DFT results

wurtzite AlN [P63mc], Cl on N's site, neutral, Cl relaxed off the site by HSE06 hybrid DFT -> minimum chlorine–aluminum separation within the combined coordination environment of Cl and its starting site 2.14 Å, Cl–Al bond-stretching force constant (closest Al atom among the neighbours of Cl and of its original site) 9.8 eV/Å², Cl–Al distance for the 2nd to 4th nearest Al atoms among the neighbors of Cl and of its initial site 2.35 Å, longitudinal spring constant between chlorine and its 2nd through 4th nearest aluminum atoms among the neighbors of its relaxed and initial positions 3.5 eV/Å²